Calculated properties

Task: estimate the r2SCAN result for RhCaB$_{4}$ [Cmmm].
Answer: resistivity times mean free path along worst axis 35.0 ×10⁻¹⁶ Ω m²

Task: estimate the r2SCAN result for Zn$_{2}$Pt$_{2}$La [P4/mmm].
Answer: bulk modulus 120 GPa

Task: estimate the r2SCAN+U result for Y2Co(SO4)2(TeO3)2 [P-1].
Answer: net moment 0.14 μB per atom

Q: What does r2SCAN+rVV10 give for SnInSrH [P3m1]?
A: The mean electron mass is 0.23 electron masses.

Task: estimate the r2SCAN result for Ru$_{5}$VY$_{2}$Si$_{2}$ [P4/mbm].
Answer: electrons per atom (filled shells, Si 3p) 2.6 and band centre from the Fermi level (filled shells, Si 3p) -4.08 eV

Task: estimate the r2SCAN result for GaNi$_{6}$Nb [P4/mmm].
Answer: reflectance (450 nm) 61 %, reflectance (550 nm) 60 %, reflectance (633 nm) 68 % and reflectance (650 nm) 69 %

Q: What does r2SCAN+U give for MnCsP$_{4}$O$_{12}$ [P2$_{1}$]?
A: The field gradient Vzz (Cs) is -9.05 ×10²¹ V/m², the field gradient's asymmetry (Cs) is 0.48, the quadrupole coupling size (Cs) is 0.751 MHz, the highest NQR line (Cs) is 0.157 MHz, the field gradient Vzz (Mn) is -5.11 ×10²¹ V/m² and the field gradient's asymmetry (Mn) is 0.39.

Q: What does r2SCAN give for LuCs$_{2}$F$_{5}$ [C2/m]?
A: The energy above hull is 0.0 meV/atom, the cohesive energy is 4.97 eV/atom and the density is 5.35 g/cm³.

Task: estimate the r2SCAN+rVV10 result for C$_{7}$H$_{12}$Li$_{2}$O$_{11}$S [P-1].
Answer: electron density of states mass 12 m_e, effective density of conduction states at 300 K 1.1e+21 per cm³, distance to the next conduction band 0.14 eV, hole mass 31 m_e, hole density of states mass 14 m_e and effective density of valence states at 300 K 1.3e+21 per cm³

Task: estimate the r2SCAN result for GaRh$_{5}$Y$_{5}$ [Cmcm].
Answer: volume 20.8 Å³ per atom

Q: What does r2SCAN+rVV10 give for Sn2PTe [R-3m]?
A: The wavelength (dip in reflectance) is 490 nm and the reflectance (dip in reflectance) is 69 %.

Q: What does r2SCAN give for BaBi2F8 [C2/m]?
A: The mean electron mass is 1.20 electron masses.

Q: What does r2SCAN give for CrYC$_{2}$ [P6$_{3}$/mmc]?
A: The elastic constant (C11) is 273 GPa, the elastic constant (C12) is 56.5 GPa, the elastic constant (C13) is 107 GPa, the elastic constant (C33) is 373 GPa and the elastic constant (C44) is 142 GPa.

Q: What does r2SCAN give for TaMoGaC [P-6m2]?
A: The interband ε2 (0.5 eV) is 37, the interband ε2 (0.75 eV) is 31, the interband ε2 (1 eV) is 48, the interband ε2 (1.25 eV) is 42, the interband ε2 (1.5 eV) is 26 and the interband ε2 (2 eV) is 15.

Q: What does r2SCAN give for Al$_{2}$Pd$_{4}$Ba$_{3}$ [C2/m]?
A: The interband ε2 (0.5 eV) is 75, the interband ε2 (0.75 eV) is 43, the interband ε2 (1 eV) is 32, the interband ε2 (1.25 eV) is 23, the interband ε2 (1.5 eV) is 15 and the interband ε2 (2 eV) is 9.3.

Task: estimate the r2SCAN result for Sn$_{2}$In$_{2}$BaLi$_{2}$ [R-3m].
Answer: mean Bader charge (Li) 0.87 e, mean Bader charge (Ba) 1.26 e, mean Bader charge (In) -0.47 e and mean Bader charge (Sn) -1.02 e